First-principles data

Q: What does r²SCAN+rVV10 give for a single W adatom on one layer of pseudomorphic Rh on Ir(111) (remark: the program warned about an electronic state; the added element's arrangement is assumed)?
A: The closest Rh separation at the diffusion saddle point (lowest-barrier hop) is 2.23 Å, the perpendicular height at the transition state for the most favourable hop, referenced to the clean surface's highest atom is 1.62 Å, the q$_{Bader}$(TS), lowest-barrier hop is 0.73 e and the abs(m$_{s}$) of the adatom from Hirshfeld partitioning, saddle point of the lowest-barrier hop is 0.00 μ_B.

Q: What does r²SCAN+rVV10 give for a silver adatom on rhodium (100) (remark: the program warned about an electronic state)?
A: The closest Rh separation at the diffusion saddle point (lowest-barrier hop) is 2.62 Å, the perpendicular height at the transition state for the most favourable hop, referenced to the clean surface's highest atom is 2.20 Å, the q$_{Bader}$(TS), lowest-barrier hop is 0.13 e and the abs(m$_{s}$) of the adatom from Hirshfeld partitioning, saddle point of the lowest-barrier hop is 0.00 μ_B.